Simulation summary

Compound & Space group & Functional & Result \\
\hline
V$_{6}$FeGa & Pm$\bar{3}$ & r2SCAN & bare conduction-electron plasma energy E$_{p}$ 3.10 eV; lowest plasmon energy 20.31 eV; localised surface plasmon Q factor (−ε$_{1}$/ε$_{2}$) for 633 nm light 0.32; opaque-surface solar absorptance α$_{sol}$ 33 %; visible light transmittance of a 10 nm film 16 %; mean imaginary dielectric constant ε₂ due to interband transitions at wavelengths of 800 to 2500 nm 72 \\
TiWP$_{2}$ & Imm2 & r2SCAN & bare conduction-electron plasma energy E$_{p}$ 1.56 eV; smallest principal Drude plasma energy ħω_p 0.99 eV; lowest plasmon energy 21.73 eV; opaque-surface solar absorptance α$_{sol}$ 49 %; visible light transmittance of a 10 nm film 20 %; spectral extent of optical hyperbolicity 0.00 eV \\
Pd$_{7}$AgGe$_{2}$ & I4/mmm & r2SCAN & bare conduction-electron plasma energy E$_{p}$ 4.61 eV; smallest principal Drude plasma energy ħω_p 4.44 eV; localised surface plasmon Q factor (−ε$_{1}$/ε$_{2}$) for 633 nm light 0.50; opaque-surface solar absorptance α$_{sol}$ 37 %; visible light transmittance of a 10 nm film 30 %; spectral extent of optical hyperbolicity 0.00 eV \\
Sc$_{4}$Pt$_{2}$AgAu & R$\bar{3}$m & r2SCAN & bare conduction-electron plasma energy E$_{p}$ 4.80 eV; smallest principal Drude plasma energy ħω_p 4.55 eV; lowest plasmon energy 11.84 eV; localised surface plasmon Q factor (−ε$_{1}$/ε$_{2}$) for 633 nm light 0.75; opaque-surface solar absorptance α$_{sol}$ 39 %; visible light transmittance of a 10 nm film 61 % \\
HfPd3Au2 & Cmmm & r2SCAN & bare conduction-electron plasma energy E$_{p}$ 4.41 eV; smallest principal Drude plasma energy ħω_p 3.23 eV; lowest plasmon energy 21.02 eV; opaque-surface solar absorptance α$_{sol}$ 45 %; visible light transmittance of a 10 nm film 20 %; spectral extent of optical hyperbolicity 0.00 eV \\
MgAg$_{2}$Ga$_{3}$ & Cmmm & r2SCAN & bare conduction-electron plasma energy E$_{p}$ 8.07 eV; smallest principal Drude plasma energy ħω_p 7.68 eV; lowest plasmon energy 11.88 eV; localised surface plasmon Q factor (−ε$_{1}$/ε$_{2}$) for 633 nm light 2.1; opaque-surface solar absorptance α$_{sol}$ 15 %; visible light transmittance of a 10 nm film 20 % \\
HfVCo4 & F-43m & r2SCAN & bare conduction-electron plasma energy E$_{p}$ 3.00 eV; lowest plasmon energy 9.52 eV; localised surface plasmon Q factor (−ε$_{1}$/ε$_{2}$) for 633 nm light 0.22; opaque-surface solar absorptance α$_{sol}$ 36 %; visible light transmittance of a 10 nm film 19 %; mean imaginary dielectric constant ε₂ due to interband transitions at wavelengths of 800 to 2500 nm 61 \\
NbVMn2 & Fm-3m & r2SCAN & bare conduction-electron plasma energy E$_{p}$ 5.31 eV; lowest plasmon energy 9.80 eV; opaque-surface solar absorptance α$_{sol}$ 43 %; visible light transmittance of a 10 nm film 21 %; mean imaginary dielectric constant ε₂ due to interband transitions at wavelengths of 800 to 2500 nm 29 \\